DFT results

DFT-LDA predicts that Sn2O3 (tin sesquioxide) (space group R-3) (remark: doubtful: it includes the strain energy of another functional's geometry) has a ΔEf of -1.77 eV per atom.

hybrid DFT (HSE06) gives ScNbO4 (scandium niobate) (space group P21/c) a ΔEf of -3.19 eV per atom.

PET-MAD-S 1.6 (machine-learned potential) predicts that Cu2LaP2 (space group P-3m1) has a Hill shear modulus of 40.39 GPa, a modulus of elasticity (Hill average) of 105.0 GPa, an elastic stiffness coefficient c11 of 149.9 GPa, an elastic stiffness coefficient c12 of 46.39 GPa, an elastic stiffness coefficient c13 of 56.60 GPa and an elastic stiffness coefficient c33 of 168.4 GPa.

DFT (r2SCAN) gives indium vanadate-V (biaxial ε∥ = -3%, (001) plane) a low-frequency dielectric constant of 37.2.